First-principles data

Formula & Space group & Case & Method & Remark & Formation energy [eV] \\
\hline
BaIr & P6$_3$/mmc & neutral Ir vacancy defect ($\mathrm{Vac_{Ir}}$), Ba-rich limit, 32-atom supercell & DFT-PBEsol & doubtful & 1.14 \\
Y$_2$ZnAl$_3$ & Fmmm & neutral Y vacancy defect ($\mathrm{Vac_{Y}}$) (next to 8 Al, 2 Y and 4 Zn), 36-atom supercell, elemental reference states & MACE-MPA-0 (machine-learned potential) & - & 2.85 \\
Rh$_2$CuAl & P4/mmm & neutral Cu on the Rh site ($\mathrm{Cu_{Rh}}$), 32-atom supercell, elemental reference states & BEEF-vdW & doubtful: it includes the strain energy of another functional's geometry & 0.36 \\
Mo2STe3 & P3m1 & neutral O interstitial, 36-atom cell, from the pure elements & TM & doubtful: it includes the strain energy of another functional's geometry & 0.68 \\
In$_6$GaNAs$_6$ & P1 & neutral As vacancy defect ($\mathrm{Vac_{As}}$) (site 4 of 6), 42-atom supercell, elemental reference states & DFT (LDA) & doubtful: it includes the strain energy of another functional's geometry & 2.26 \\
Zr2Ti2Se5Te3 & P1 & neutral Zr vacancy (next to 4 Se and 2 Te), 36-atom cell, from the pure elements & DFT (LDA) & doubtful: it includes the strain energy of another functional's geometry & 5.12 \\
TaNb$_2$WSe$_8$ & Imm2 & neutral Se vacancy defect ($\mathrm{Vac_{Se}}$) (site 2 of 4), 24-atom supercell, elemental reference states & r2SCAN+D3(BJ) & doubtful: the cell's symmetry or starting geometry may have kept it from a lower structure & 2.43 \\
Fe$_6$Al$_2$B & P$\bar{6}$2m & neutral Fe vacancy defect ($\mathrm{Vac_{Fe}}$) (14-fold site), 27-atom supercell, elemental reference states & DFT-PBEsol & - & 2.12 \\
Ti$_2$NbC$_2$N & I4mm & neutral Ti vacancy defect ($\mathrm{Vac_{Ti}}$) (next to 5 C and 1 N), 30-atom supercell, elemental reference states & DFT-r2SCAN & - & 6.09 \\
In$_3$AlAs$_2$Sb$_2$ & Amm2 & neutral Sb on the Al site ($\mathrm{Sb_{Al}}$), 32-atom supercell, elemental reference states & DFT-PBEsol & - & 1.33 \\
CrGa$_3$ & P4$_2$/mnm & neutral Ga vacancy defect ($\mathrm{Vac_{Ga}}$) (2-fold site), Ga-rich limit, 32-atom supercell & DFT (LDA) & doubtful: it includes the strain energy of another functional's geometry & 2.51 \\
NaTlSbCl$_6$ & P312 & neutral Tl interstitial ($\mathrm{Tl_{i}}$), 27-atom supercell, elemental reference states & SevenNet-l3i5 (machine-learned potential) & - & -1.87 \\
InGaPAs & R3m & neutral As vacancy defect ($\mathrm{Vac_{As}}$) (site 2 of 4), 48-atom supercell, elemental reference states & vdW-DF-C09 & doubtful: it includes the strain energy of another functional's geometry & 1.72 \\
Nb$_6$RuAu & Pm$\bar{3}$ & neutral Au on the Ru site ($\mathrm{Au_{Ru}}$), 32-atom supercell, elemental reference states & r2SCAN+SOC & - & 0.38 \\
CaCoGa$_6$ & P4/mmm & neutral Ga vacancy defect ($\mathrm{Vac_{Ga}}$) (9-fold site), 32-atom supercell, elemental reference states & DFT-PBEsol & - & 1.49 \\
2H-ZnS & - & neutral Zn interstitial ($\mathrm{Zn_{i}}$), S-rich limit, 36-atom supercell & PET-OMat-S+D3(BJ) (machine-learned potential) & - & 4.84 \\
Zr$_4$InN$_3$ & P6$_3$/mmc & neutral In interstitial ($\mathrm{In_{i}}$), 48-atom supercell, elemental reference states & PET-MAD-S 1.6 (machine-learned potential) & - & 3.14 \\
Sc6PTe3Se2 & C2/m & neutral Te vacancy (site 1 of 2), 36-atom cell, from the pure elements & BLYP & doubtful: it includes the strain energy of another functional's geometry & 3.14 \\
calcium hexafluorosilicate & Fm$\bar{3}$m, No. 225 & neutral calcium vacancy (VCa), relative to the pure elements, supercell of 32 atoms & r2SCAN+D3(BJ) & doubtful: it includes the strain energy of another functional's geometry & 15.77 \\
Cd$_4$Hg$_3$Te$_7$ & P1 & neutral Cd on the Hg site ($\mathrm{Cd_{Hg}}$) (site 3 of 3), 28-atom supercell, elemental reference states & DFT-r2SCAN & - & -0.75 \\
HfSn$_3$O$_8$ & Immm & neutral H in an interstitial position ($\mathrm{H_{i}}$), 24-atom supercell, elemental reference states & MACE-MPA-0 (machine-learned potential) & - & -0.17 \\
V4CP2N & P-3m1 & neutral N-on-P antisite, 32-atom cell, from the pure elements & DFT-r2SCAN & - & 0.80 \\
Rb2P3 & Fmmm & neutral P vacancy (site 2 of 2), 30-atom cell, P-rich & r2SCAN+D3(BJ) & - & 1.85 \\
MoPt2Si3 & Pmc21 & neutral Mo interstitial, 24-atom cell, from the pure elements & DFT-HSE06 & doubtful: it includes the strain energy of another functional's geometry & 4.21 \\
CoPt$_4$Ni$_3$Si$_8$ & Pm & neutral Pt vacancy defect ($\mathrm{Vac_{Pt}}$) (site 1 of 4), 32-atom supercell, elemental reference states & r2SCAN+rVV10 & doubtful: it includes the strain energy of another functional's geometry & 2.38 \\
Ti$_2$NbPd$_9$ & P4/mmm & neutral Nb vacancy defect ($\mathrm{Vac_{Nb}}$), 48-atom supercell, elemental reference states & DFT-PBEsol & - & -0.19 \\
Ti$_6$PtTe$_2$ & P$\bar{6}$2m & neutral Ti vacancy defect ($\mathrm{Vac_{Ti}}$) (11-fold site), 27-atom supercell, elemental reference states & PET-MAD-S 1.6 (machine-learned potential) & - & 1.38 \\
InCu3O2 & Ibam & neutral Cu-on-In antisite, 36-atom cell, from the pure elements & PET-MAD-S 1.6 (machine-learned potential) & - & 0.57 \\
MoIr$_2$Co & Cmcm & neutral Co vacancy defect ($\mathrm{Vac_{Co}}$), 32-atom supercell, elemental reference states & DFT-r2SCAN & doubtful: a missing or small moment may come from starting with too little spin, or none & 1.70 \\
Pd$_4$Ge & Cmmm & neutral Pd vacancy defect ($\mathrm{Vac_{Pd}}$) (next to 2 Ge and 9 Pd), Ge-rich limit, 30-atom supercell & PET-OMat-S (machine-learned potential) & - & 0.77 \\
Ba$_2$Ir$_3$AgSn$_4$ & P$\bar{4}$m2 & neutral Sn vacancy defect ($\mathrm{Vac_{Sn}}$) (site 3 of 3), 30-atom supercell, elemental reference states & PET-MAD-S 1.6 (machine-learned potential) & - & 1.64 \\
Ca$_2$Pt$_2$Ge & Fdd2 & neutral Pt vacancy defect ($\mathrm{Vac_{Pt}}$), 30-atom supercell, elemental reference states & PET-OMAD-S (machine-learned potential) & - & 1.99 \\